DFT results

[r2SCAN meta-GGA] WN (space group Pm-3m), Ar trapped at a vacancy of W, Ar next to 3 W and 7 N, host N displaced off the lattice sites: Bader charge on Ar = -0.08 e, QTAIM atomic basin volume of Ar = 15.4 Å3